Calculated properties

Al(111) with adsorbed NH$_{3}$ and no other surface species or termination layer, coverage 0.91 × 10¹⁴ cm⁻², molecular state by r²SCAN+rVV10 → shortest adsorbate–surface N–Al distance 2.09 Å, largest Δr(N–H) upon adsorption 0.005 Å
Mo(NtBu)2(NMe2)2 adsorbed on amorphous Al2O3 with 7.2 OH per nm², coverage 0.45 × 10¹⁴ cm⁻², molecular state by r²SCAN+rVV10 (remark: one small patch, and a learned potential made the glass; the surface is metastable, as it has a lower form; at best metastable, as a reacted form is lower in r2SCAN+rVV10; a bond of the surface opens) → shortest adsorbate–surface N–Al distance 2.03 Å, shortest O-H···N hydrogen bond length, from surface H to acceptor N 1.87 Å, largest Δr(Mo–N) upon adsorption 0.187 Å, largest Δr(C–N) upon adsorption 0.045 Å, largest Δr(C–H) upon adsorption 0.011 Å
CH$_{3}$CH(CH$_{3}$)N(ads) on Al-terminated CuAl$_{2}$(001), θ phase by rev-vdW-DF2 → shortest N-Al distance (adsorbate N, surface Al) 1.94 Å, carbon–carbon bond length in the adsorbate 1.53 Å, C–N bond distance in the adsorbate 1.49 Å
SiN adsorbed on Al/Sc-terminated Al3Sc(111) by rev-vdW-DF2 → shortest N-Al distance (adsorbate N, surface Al) 1.94 Å, shortest N-Sc distance (adsorbate N, surface Sc) 2.08 Å, shortest Si-Al distance (adsorbate Si, surface Al) 2.60 Å, N–Si bond distance in the adsorbate 1.82 Å